DFT results

Cd4Mg2STe5 (space group P3m1)
functional: PET-OMat-S+D3(BJ) (machine-learned potential)
bulk modulus B: 40 GPa

trigonal AuPdPtSn₂ (space group P3m1, #156)
functional: PET-OMat-S (machine-learned potential)
bulk modulus B: 109 GPa

KLaSrF6 (space group P3)
functional: PET-MAD-S 1.6 (machine-learned potential)
remark: doubtful
bulk modulus B: 70 GPa

tetragonal Al₅Co₄Pt (space group P4/mmm, #123)
functional: MACE-MPA-0 (machine-learned potential)
bulk modulus B: 192 GPa